Calculated properties

| compound | symmetry | system | method | remark | result |
|---|---|---|---|---|---|
| amorphous indium gallium zinc oxide with an atomic ratio of In:Ga:Zn = 1:4:1 | - | Zn atom (bonded to 3 O and 1 H; to 4 O without the defect; 1.80 Å from the defect) at interstitial H (charge -1; as H on metal; nearest metals Ga at 1.6 Å, Zn at 1.8 Å, Ga at 2.8 Å, Ga at 2.9 Å and Ga at 3.0 Å) | DFT (r2SCAN) | such values missed their lab check; a learned potential made the glass; usually not the lowest form at this charge | quadrupole coupling C_Q of ⁶⁷Zn 23.3 MHz; field-gradient asymmetry η 0.85 |
| gallium nitride GaN | - | Si–Li complex (Si_Ga–Li_Ga), charge +1, spin 1, about C1 symmetry, nucleus: Si with 4 N at 1.73 to 1.80 Å, part of the defect, 3.87 Å from the atom with the most spin | hybrid DFT (HSE06) | the isotropic part lacks core polarization | isotropic ²⁹Si hyperfine coupling a 1.03 MHz; axial ²⁹Si hyperfine coupling b (A∥ = a + 2b) -0.18 MHz |
| bixbyite In2O3 | Ia-3 | Ga on In's site, in its lowest form at each charge | DD-r2SCAN | not checked against measurements | relaxation volume (charge 0) -8.3 Å³; slope of the formation energy with tensile biaxial strain in the (001) plane (charge 0) 96 meV/%; slope of the formation energy with tensile strain under uniaxial stress along [110] (charge 0, minimum over orientations) 24 meV/%; slope of the formation energy with tensile strain under uniaxial stress along [110] (charge 0, maximum over orientations) 42 meV/% |
| ruthenium (10-10) surface, bare before adsorption, with 13.1 × 10¹⁴ S atoms/cm² adsorbed | - | reaction 1/2 S2(g) → S(surface), 0.92 nm² cell | rev-vdW-DF2//r2SCAN+rVV10 | r2SCAN+rVV10 missed its lab check; a rebuilt layer, which a real surface needn't reach; r2SCAN+rVV10's magnetism here may be an artefact | mean reaction energy (from zero up to this coverage) -2.39 eV; mean reaction energy (from 8.7 per nm² up to this coverage) -0.55 eV |
| Nb on Hf's site near the interface of amorphous HfO2 on amorphous SiO2 | - | 0.2 Å into the amorphous HfO2 from interface 2, at a site bonded to 7 O | HISS | one site in one model; includes a wider rearrangement of the stack; not converged with the cell's size; the same calculation in HSE06 missed its lab check | transition level above valence band of amorphous HfO2 (-1/-3) 5.02 eV |
| m-HfO2 | - | La–C complex (La_Hf–C_O), charge -2, spin 1/2, on the O site with 4 Hf at a mean 2.20 Å, about C1 symmetry, nucleus: Hf with 6 O at 2.05 to 2.34 Å and 1 C at 2.15 Å, 2.15 Å from the atom with the most spin | hybrid DFT (HSE06) | the isotropic part lacks core polarization | principal ¹⁷⁷Hf hyperfine value (smallest in size) -12.9 MHz; principal ¹⁷⁷Hf hyperfine value (middle in size) -18.0 MHz; principal ¹⁷⁷Hf hyperfine value (largest in size) -19.4 MHz |
| supported Pt cluster (6 atoms) on clean TiO2(110) in the rutile structure | - | lowest form found, unreacted with the surface | DFT (PBEsol) | the same calculation in r2SCAN+rVV10 missed its lab check; depends on the slab's thickness | binding energy per atom against isolated adatoms (positive if bound) 1.90 eV; energy to detach one atom as an isolated adatom 2.32 eV; energy per atom relative to the bulk metal 1.81 eV; energy to split into adsorbed clusters of 4 and 2 atoms 3.05 eV; energy to split into adsorbed clusters of 3 and 3 atoms 2.70 eV |
| 4H-SiC | - | Sc–O complex (Sc_Si–O_C), in its lowest form at each charge | hybrid DFT (HSE06) | not checked against measurements | lowest principal value of the elastic dipole (positive if it expands the crystal) (charge +1, Fermi level at the valence band top) 0.3 eV; middle principal value of the elastic dipole (positive if it expands the crystal) (charge +1, Fermi level at the valence band top) 10.1 eV; highest principal value of the elastic dipole (positive if it expands the crystal) (charge +1, Fermi level at the valence band top) 16.8 eV |
| TiN(100) (clean surface) | - | surface Ti atom (bonded to 5 N and H; 0.2 Å below the adsorbate-free surface's top heavy atom) beside the adsorbed product of the step Ta(NtBu)(NEt2)3 → Ta(NtBu)(NEt2)2* + NEt2*, coverage 0.86 per nm² | PBEsol ΔSCF on r2SCAN+rVV10 geometries | its lab check passed, but had no case like this; the product may have lower forms | core-level Ti 2p3/2 binding-energy shift (relative to the substrate's own line) -0.04 eV |
| aqueous [Ag(C2H2N3)2]⁻ | - | linear, singlet, ligand bound by 2 ring N; ligand, in any protonation state: 1,2,4-triazole | ωB97M-V/SMD//B3LYP-D4 with no outer waters | - | HOMO energy -9.190 eV; LUMO energy (may be a diffuse state) 1.117 eV; continuum solvation energy -216.7 kJ/mol; dipole moment (about the center of mass) 1.95 D |
| zinc oxide ZnO | - | S–Na complex (S_O–Na_Zn), charge +1 | DFT (r2SCAN) | such values missed their lab check, which had only other elements | initial-state Zn 2p binding-energy shift from the perfect crystal (one atom 3.2 Å from the defect's centre) 0.68 eV; initial-state Zn 2p binding-energy shift from the perfect crystal (one atom 3.3 Å from the defect's centre, the lower in value of 2 sorts there) 0.33 eV; initial-state Zn 2p binding-energy shift from the perfect crystal (mean over 2 atoms 3.3 Å from the defect's centre, the higher in value of 2 sorts there) 0.90 eV; initial-state Zn 2p binding-energy shift from the perfect crystal (one atom 3.4 Å from the defect's centre, the lower in value of 2 sorts there) 0.21 eV; initial-state Zn 2p binding-energy shift from the perfect crystal (one atom 3.4 Å from the defect's centre, the higher in value of 2 sorts there) 1.41 eV; initial-state Zn 2p binding-energy shift from the perfect crystal (one atom 3.6 Å from the defect's centre) 0.38 eV |
| reaction 7/2 [AlH(CH3)2]2(g) + 1/3 [CuCl]3(g) → CuAl2(s) + 4 Al(CH3)3(g) + Al(CH3)2Cl(g) + 7/2 H2(g) | - | - | CCSD(T) with measured sublimation enthalpies and rev-vdW-DF2's formation energy of the solid | - | reaction enthalpy at 298 K 0.58 eV |
| amorphous In-Ga-Zn oxide (In:Ga:Zn = 4:1:1) | - | O atom (bonded to 3 In; 3.09 Å from the defect) at an O vacancy with one H 2.9 Å away (charge -1; as H on metal; the missing O was bonded to 3 In and 1 Zn; the metals nearest to the vacant site are In at 1.9 Å, In at 2.1 Å, Zn at 2.2 Å, In at 2.2 Å and In at 3.6 Å) | DFT (r2SCAN) | such values missed their lab check; a learned potential made the glass; it may ionize in a larger cell; metals trap two of the electrons, and in HSE06 such forms are almost never as stable as charge +1 | quadrupole coupling C_Q of ¹⁷O 4.94 MHz; field-gradient asymmetry η 0.46 |
| interstitial B transport along the Σ5 (310)[001] symmetric tilt grain boundary of CsCl-prototype RuAl | - | - | RPBE | not checked against measurements | migration barrier (along [001]) 0.28 eV; migration barrier (along [1-30]) 2.26 eV; migration barrier in the easiest direction minus the bulk's -1.02 eV; migration barrier in the easiest direction minus the bulk's, plus the segregation energy -2.29 eV |
| intermediate in the aqueous cleavage of the Si-Si bond of Si(SiH3)(OH)2-SiH3 (a cluster model of silicon) by water | - | 2 further explicit waters, in pure water, direct path with no adduct; at this point: with the bond broken and a new group on the center | ωB97M-V/SMD//B3LYP-D4 | - | intrinsic atomic orbital charge on the central Si 1.54 e; intrinsic atomic orbital charge on the leaving Si -0.24 e |
| amorphous oxide of Ga and Zn in the atomic ratio 1:2 | - | Zn atom (bonded to 4 O; 3.26 Å from the defect) at interstitial H (charge -1; as H on metal; nearest metals Zn at 1.6 Å, Zn at 1.7 Å, Zn at 2.3 Å, Zn at 2.5 Å and Ga at 2.9 Å) | HSE06 on r2SCAN geometries | such values missed their lab check; a learned potential made the glass; usually not the lowest form at this charge | quadrupole coupling C_Q of ⁶⁷Zn 19.9 MHz |
| Pca2_1 Hf0.5Zr0.5O2 (011) slab in vacuum (8 cation layers) | - | polar axis c, Hf and Zr in alternate planes, with 1 × (O²⁻ added on the positive face and O²⁻ taken off on the negative face) per 37 Å² cell | r2SCAN on r2SCAN+rVV10 geometries | not checked against measurements; includes the effect of the field from its faces' net charge; the bare film is only metastable; it may have no barrier to the lower form; only metastable | energy change from the bare film (per pair of charges put on the faces, negative if favorable) 0.063 eV |
| TiSi2 | Cmcm | interstitial Fe | RPBE on r2SCAN geometries | not checked against measurements | solution energy (against bulk Fe) 0.00 eV |
| individual Fe atom on the (111) surface of Pt | - | unreacted with the surface | RPBE | the same calculation in r2SCAN+rVV10 missed its lab check | binding energy against the free atom (positive if bound) 3.90 eV |
| near-interfacial oxygen vacancy in the GeO2/Ge(001) system | - | 5.1 Å into the amorphous GeO2 from interface 2, total charge 0, reaction: Ge-Ge + a free H atom → Ge• + H-Ge, or a bridge of H | RPBE | one path at one site in one model; the start was held apart, and is no minimum; a doubtful saddle; may include a change elsewhere in the stack; no saddle lies above both ends; not checked against measurements | forward barrier 0.00 eV |
| cubic diamond (C) | - | substitutional Nb atom (Nb_C), charge 0, spin 1/2, about D2d symmetry, nucleus: C with 4 C at 1.54 to 1.56 Å, 2.96 Å from the atom with the most spin, mean of 4 alike | hybrid DFT (HSE06) | - | principal ¹³C hyperfine value (smallest in size) -0.48 MHz; principal ¹³C hyperfine value (middle in size) -2.13 MHz; principal ¹³C hyperfine value (largest in size) -2.14 MHz; core-polarization part of the isotropic ¹³C hyperfine coupling 0.17 MHz |
| reaction Ti(N(CH3)2)2Cl2* → Ti(N(CH3)2)2Cl* + Cl* on Al-terminated Al3Ti(110) precovered with 7.1 CH3 per nm² | - | 1.4 nm² cell | harmonic transition-state theory on r2SCAN+rVV10//rev-vdW-DF2 | the same calculation in rev-vdW-DF2 missed its lab check on clean surfaces' barriers; an adsorbed state may be short-lived; the layer has a lower arrangement that the search missed; the layer rearranges into a higher form than its reference, and a lower one may exist; the search may have missed a lower arrangement of the layer; the layer is metastable; only an estimate, as no saddle converged; may be too fast, as any rise to the separated fragments isn't counted | log10 of the forward rate constant in s⁻¹ (200 °C) 5.1; log10 of the forward rate constant in s⁻¹ (300 °C) 6.2; log10 of the forward rate constant in s⁻¹ (400 °C) 7.0 |
| Ge dangling bond with mixed back-bonding (two Si, one Ge) near SiO2-covered relaxed Si0.75Ge0.25(001) | - | 1.4 Å into the Si0.75Ge0.25 from interface 1, total charge 0, reaction: Ge• + HF → Ge-F + H | HISS + transition-state theory with a kT/h prefactor | one path at one site in one model; the released atom ends up bonded, not free; not checked against measurements | log10 of the zero-point-corrected forward rate per second (at 125 °C) -9.6; log10 of the zero-point-corrected forward rate per second (at 400 °C) -0.2; log10 of the zero-point-corrected reverse rate per second (at 125 °C) -2.2; log10 of the zero-point-corrected reverse rate per second (at 400 °C) 4.2 |
| reaction Rh(cod)(Cp)* → Rh(cyclo[CH2CH2CHCHCH2CHCHCH])(Cp)* + H* on Rh(211) precovered with 7.9 O per nm² | - | 1.78 nm² cell, cod: 1,5-cyclooctadiene | rev-vdW-DF2 | this method missed its lab check on clean surfaces' barriers; the barrier may be too high, as the path starts above the reactants' lowest state; the layer rearranges into a higher form than its reference, and a lower one may exist | energy of the transition state relative to the gas-phase reactant -0.15 eV; energy of the transition state less that on the clean surface, both relative to the gas 2.59 eV |